Computed values

Task: estimate the harmonic transition-state theory on RPBE//rev-vdW-DF2 result for the reaction TaH2Cp2* → TaH2(Cp)* + (Cp)* on N-terminated ε-TaN(10-11).
Answer: log10 of the reverse rate coefficient in s⁻¹ per surface site at 300 °C, for unit coverages of the reacting species -0.5

Task: estimate the RPBE ΔSCF on r²SCAN+rVV10 geometries result for an O atom (in ORu; bonded to Ru, and to 2 Ta of the surface) of reacted RuO4 (split into ORu (on Ta) and 3 × O (on Ta)) on bare Ta(110) slab (θ = 0.81 nm⁻²) (remark: not checked against measurements; other products may be lower).
Answer: BE(O 1s) + Φ(adsorbate-free surface) − BE(O 1s, O bonded to Ru in RuO₄ gas) -3.92 eV

Q: What does HISS give for near-interface Mg_Ga in an a-Al₂O₃/a-InGa₃Zn₂O₈ stack (interface 1, depth 0.3 Å into a-InGa₃Zn₂O₈, 4 oxygen neighbors) (remark: one site in one model; shallow levels aren't counted)?
A: The stable charge state q at EF = EV (amorphous InGa₃Zn₂O₈) is 0.00 e and the stable charge state at the CBM of amorphous InGa₃Zn₂O₈ is -1 e.

Q: What does LAK on r²SCAN geometries give for an O atom (neighbours Ga at 1.86 Å (which has 4 O), Zn at 1.92 Å (4 O), Zn at 2.05 Å (5 O); 2.64 Å from the defect) at an O vacancy with one H 2.7 Å away (charge -1; as H on metal; the missing O was bonded to 1 In, 1 Ga and 1 Zn; the metals nearest to the vacant site are Zn at 1.8 Å, In at 1.8 Å, In at 2.8 Å, In at 2.9 Å and Ga at 3.1 Å) in amorphous oxide with a metal composition of In:Ga:Zn = 4:2:3 (remark: such values missed their lab check; a learned potential made the glass; metals trap two of the electrons, and in HSE06 such forms are almost never as stable as charge +1; the sign means little, as η is near 1)?
A: The ¹⁷O quadrupolar coupling constant C_Q is 5.09 MHz and the asymmetry parameter η of the electric field gradient tensor is 0.91.

Task: estimate the DD-RSH-CAM result for Ta incorporated on the In sublattice (Ta_{In}) in cubic InAl₃As₄ in P-43m (atomically ordered alloy).
Answer: photoluminescence linewidth at 300 K for recombination of a conduction-band electron with the defect in charge state +1 0.21 eV

Q: What does HSE06-D3(BJ)//r²SCAN+rVV10 give for the etch step (*Ge)SiHCl2 + HF(g) → *GeH + SiHCl2F(g) (HF breaking the last Si-Ge back bond) on H-terminated Ge(111) (one H per surface Ge atom) (in-plane cell area of 1.25 nm²) (remark: its k-points omit Γ, so the gap may be too wide)?
A: The lowest unoccupied eigenvalue of the reacted slab, referenced to the vacuum level, with no gas-phase products present is -3.05 eV.

Q: What does ωB97M-V/SMD//B3LYP-D4 give for H₃PO₄-assisted hydrolysis of the Si–O bond in the SiO₂ cluster model Si(OSiH₃)₂Cl-OSiH₃ in aqueous solution (3 additional explicit water molecules, 1 M etchant, associative mechanism) (remark: this method missed its lab check; a structure keeps a stray imaginary mode)?
A: The gas-phase electronic term ΔE‡_gas of the Gibbs energy of activation at 25 °C is -20.3 kJ/mol, the implicit-solvent correction to the activation free energy at 25 °C is 34.5 kJ/mol, the ZPE part of the Gibbs barrier (25 °C) is -10.0 kJ/mol and the thermal enthalpy contribution to ΔG‡ at 25 °C is -2.6 kJ/mol.

Task: estimate the DFT (PBEsol) result for a 4-atom Nb cluster on the bare TiC(100) surface (lowest-energy structure found, unreacted with the surface) (remark: the same calculation in r2SCAN+rVV10 missed its lab check).
Answer: Eb/n relative to isolated adatoms (positive = attractive) 1.09 eV, energy per atom relative to the bulk metal 1.19 eV and E_2 + E_2 − EN (adsorbed clusters, N the total number of atoms) 2.43 eV

Q: What does r²SCAN+rVV10 give for the band of the O-H stretch of weakly hydrogen-bonded OH bonded to Si (one mode per cell) at the reacting site after the step O-H* + SiMe3(NC4H8) → O-SiMe2(NC4H8)* + CH4 on α-cristobalite SiO2(101) with 4.9 single silanols per nm² (1.6 nm² cell) (remark: such values missed their lab check in r2SCAN+rVV10; the product may have lower forms)?
A: The harmonic frequency ω is 3709 1/cm and the ω_harm (D in place of H) is 2702 1/cm.

Task: estimate the r2SCAN meta-GGA result for an extra Ni atom in organosilicate glass (SiCOH) with one methyl group to three Si (mean over cells' lowest sites) (remark: not checked against measurements; the glass is a bond-switching model).
Answer: (2+/+) thermodynamic transition level above the valence band edge 1.21 eV, (+/0) thermodynamic transition level above the valence band edge 3.44 eV and (0/-) thermodynamic transition level above the valence band edge 5.14 eV

Q: What does r²SCAN-D4/SMD//B3LYP-D4 give for the aqueous cleavage of the Zr-O bond of Zr(OH)2F-OZr(OH)3 (a cluster model of ZrO2) by OH⁻ (3 further explicit waters, etchant at 1 mol/L, hydrolysis) (remark: this method missed its lab check; the metal has fewer neighbors than in many solids, so may react far more easily than its film; the metal may hold too few waters; ωB97M-V's barriers on metals are below measured ones; forms with a further bridge, which can be much lower, were left out)?
A: The Gibbs free energy of activation ΔG‡ at 25 °C for the greatest climb from the reactants or any previously reached minimum is 46.3 kJ/mol.

Task: estimate the r²SCAN+rVV10 result for Pca2₁ HfO₂ with 6.25% La on cation sites, compensated by vacancies on 1.56% of O sites (coherently strained (001) film, 0% biaxial, disorder represented by one Hf₃₀La₂O₆₃ quasirandom cell, single ferroelectric domain, 1-axis long, 3-axis parallel to the fluorite-referenced polarization) (remark: not checked against measurements).
Answer: piezoelectric modulus e33 -1.45 C m⁻², piezoelectric modulus e31 -1.62 C m⁻², piezoelectric modulus e32 -1.52 C m⁻², piezoelectric modulus e15 -0.30 C m⁻² and piezoelectric modulus e24 0.58 C m⁻²

Q: What does HSE06-D3//r²SCAN+rVV10 give for iPrOH adsorbed on hydroxylated β-Ga2O3(010), with 5.8 terminal OH and 5.8 bridging OH per nm² (adsorbed as the whole molecule, 0.73 per square nanometre) (remark: not checked against measurements)?
A: The ΔE_ads (negative means binding) is -1.04 eV.

Q: What does r²SCAN + harmonic transition-state theory give for a Si dangling bond (backed by three Si, a centre of the Pb family) near the interface of SiO2 on Si(001) (model 3) (0.9 Å into the Si from interface 1, total charge 0, reaction: Si-H + H2O → Si-OH + H2) (remark: one path at one site in one model; the reactants have a lower arrangement; only H's modes are counted; no tunnelling; not checked against measurements)?
A: The KIE (kH/kD) of the forward reaction at 125 °C is 4.7 and the KIE (kH/kD) of the forward reaction at 400 °C is 2.7.

Q: What does r²SCAN+rVV10 give for a surface O atom (bonded to H and Hf, and to Si of the adsorbate; 0.2 Å above the adsorbate-free surface's top heavy atom) beside intact adsorbed SiCl2 on surface-hydroxylated m-HfO₂(-111) (2.3 OH_t and 2.3 OH_br per nm²) (θ = 0.76 nm⁻²) (remark: at best metastable, as a reacted form is lower)?
A: The oxygen–hydrogen bond length is 0.98 Å, the oxygen–hafnium bond length is 2.24 Å and the substrate–adsorbate bond distance d(O–Si) is 1.79 Å.

Q: What does ωB97X-D3(BJ) give for gaseous Y(OH)(OEt)2⁻ (doublet, anion of: diethoxo(hydroxo)yttrium)?
A: The zero-point energy correction is 4.086 eV.

Q: What does RPBE//r²SCAN+rVV10 give for the reaction Ga(CH3)3(g) + NH2* → NH(Ga(CH3)2)* + CH4(g) (exchange with a surface group; the two bonds swap partners) at a surface In atom on otherwise clean InN(10-10) (a neighbouring N bears H, 1.61 nm² cell) (remark: not checked against measurements; a barrierless path may exist; a higher saddle may lie on the way; a lower path may exist; the surface rearranged as it relaxed)?
A: The activation energy with respect to the adsorbed reactant is 1.81 eV, the ETS − E(separated reactants) is 1.35 eV and the reverse barrier from the adsorbed products is 1.50 eV.

Task: estimate the ωB97X-D3(BJ) result for gaseous SiH(N(CH3)2)(OH)2.
Answer: dipole moment 1.52 D

Q: What does HSE06 hybrid DFT give for Co on Ti's site in tetragonal SrTiO3 in I4/mcm (net spin 3 μB at charge 0 and 4 μB at charge -1, in a metastable form at charge 0) (remark: depends on the cell's size; may include a distortion of the host itself; such values missed their lab check)?
A: The energy of the effective phonon mode at charge 0, 1D configuration coordinate for the 0/-1 transition is 39 meV, the Franck–Condon shift dFC in charge state -1, from the geometry of charge state 0 is 1.33 eV, the S (q = -1, from the q = 0 geometry) is 30, the energy of the effective phonon mode at charge -1, 1D configuration coordinate for the 0/-1 transition is 38 meV and the photoluminescence linewidth at 0 K for recombination of a conduction-band electron with the defect in charge state 0 is 0.58 eV.

Q: What does DFT-LDA give for polar orthorhombic (Pca21) ZrO2 with La on 6.25% of the cation sites and compensating vacancies on 1.56% of the O sites ((001) film at +2% biaxial strain, one quasi-random Zr30La2O63 cell, uniform polarization reversal with oxygen crossing the cation planes, through Pbcm) (remark: the same calculation in r2SCAN+rVV10 missed its lab check; real films switch at far lower fields)?
A: The intrinsic coercive field from the maximum slope of the switching path, forward is 13.9 MV/cm and the intrinsic coercive field from the maximum slope of the switching path, backward is 13.6 MV/cm.

Task: estimate the PBEsol on HSE06 geometries result for Li on Ga's site next to Zn on Ga's site in wurtzite GaN in P63mc (charge -1, spin 1, about Cs symmetry, nucleus: Li with 4 N at 1.94 to 2.28 Å, part of the defect, 2.28 Å from the atom with the most spin).
Answer: ⁷Li isotropic hyperfine coupling constant -4.87 MHz, ⁷Li dipolar hyperfine coupling T (A∥ = a_iso + 2T) -1.02 MHz, CQ(⁷Li) 0.25 MHz and ∫(ρ↑ − ρ↓) dV over the atom's Voronoi cell 0.044 electrons

Task: estimate the LAK + Landauer transport result for the Mo_Ni substitutional defect at the (011) twin boundary of MnP-type NiSi (solute coverage of 3.01 nm⁻²) (remark: the same calculation in r2SCAN missed its lab check on pure metals' clean boundaries; may not be converged).
Answer: solute-induced increase in specific grain boundary resistance 0.49 fΩ m², RA product 2.38 fΩ m², average probability of electron reflection 57.1 % and G/A (Landauer) 0.2402 ×10¹⁵ S/m²

Task: estimate the r2SCAN meta-GGA result for the Si-O pair (Si_{Ga}–O_{As}) in gallium(III) arsenide (charge 0, Cs symmetry, local vibrational mode: the 4th highest of 4).
Answer: harmonic frequency ω 321 1/cm, wavenumber ν̃ in the harmonic approximation (Si-30 replacing Si-28 on the defect's Si site) 314 1/cm and ¹⁸O-labelled mode wavenumber in the harmonic approximation (label replacing the ¹⁶O of the defect) 318 1/cm

Q: What does r2SCAN meta-GGA give for an O atom (bonded to 1 In and 3 Zn; 3.20 Å from the defect) at an O vacancy with one H 3.4 Å away (charge -1; as H on metal; the missing O was bonded to 3 In and 1 Zn; the metals nearest to the vacant site are Zn at 1.6 Å, In at 1.9 Å, In at 1.9 Å, In at 2.8 Å and In at 3.4 Å) in amorphous In-Zn-O with In:Zn = 1:1 (remark: such values missed their lab check; a learned potential made the glass; it may ionize in a larger cell; metals trap two of the electrons, and in HSE06 such forms are almost never as stable as charge +1)?
A: The ¹⁷O quadrupolar coupling constant C_Q is 2.77 MHz and the asymmetry parameter η of the electric field gradient tensor is 0.85.